Calculated properties

Crystal  Symmetry  measured  Method  Result
NbTi3C4  Cmmm, no. 65  -  r2SCAN meta-GGA  unscreened intraband plasma energy 5.17 eV; lowest plasmon energy ħω_pl 12.36 eV; αs (opaque sample) 51 %; T_vis of a 10 nm film 26 %; hyperbolic bandwidth 0.00 eV; mean interband ε″ (800–2500 nm) 7.7
antifluorite sodium sulfide  Fm-3m, no. 225  C11 81.4 GPa (antifluorite), C12 33.4 GPa (antifluorite), C44 21.3 GPa (antifluorite)  r2SCAN meta-GGA  C11 58.0 GPa; C12 17.3 GPa; C44 19.3 GPa